DFT results

Q: What does r2SCAN ΔSCF on r2SCAN+rVV10 geometries give for a Hf atom (in Cl2Hf; bonded to 2 Cl, and to 2 O of the surface) of the adsorbed product of the step O-H* + O-HfCl3* → (O)2HfCl2* + HCl (earlier: HfCl4 binds at O-H and loses Cl as HCl) on monoclinic HfO2(-111) hydroxylated to 2.3 bridged and 2.3 terminal OH groups/nm² (surface coverage 0.76 nm⁻²) (remark: its lab check passed, but had no case like this; its calibration, in a metal, may not carry over; the product may have lower forms; less sure for a transition metal in a compound)?
A: The BE(Hf 4f7/2) relative to E_vac of the surface prior to adsorption (single-line experimental calibration) is 21.74 eV.